Calculations on ZnCd2MgSO3 (space group Pm) with rMS-RPBEl (remark: doubtful: it includes the strain energy of another functional's geometry) yield an energy of mixing from MgCd2ZnO4 and MgCd2ZnS4 in the Pm structure of -3.712 meV/atom.